ordered Ge4RuAs0.5P3.5 [P1] (large pair separation) was studied in SevenNet-0 (machine-learned potential), where its pair interaction energy (negative = attractive) equals 0.055 eV.
Within DFT (r2SCAN), a neutral Cu vacancy defect (Vac(Cu)) (next to 5 Al, 6 Cu and 1 Ga) in intermetallic Cu7GaAl4 [P-1] (24-atom supercell) is found to have a mean radial displacement of the defect's first coordination shell (positive outward) of -0.026 Å and a maximum displacement of a host atom from its unrelaxed position of 0.115 Å.
Within DFT (r2SCAN), the (0 1 0) face of Pb2CdSeTe2 [Imm2] (slab thickness = 9.3 Å) is found to have an electron affinity (EA) of 3.9 eV.
Within DFT (r2SCAN), P at the In position (P(In)) in pyrochlore In2Ge2O7 (sublattice concentration 1/8) is found to have a lattice constant a of 9.784 Å, a ⟨d⟩ from the doped site to its 2 NNs of 1.681 Å and a change in average atomic volume of 1.391 %.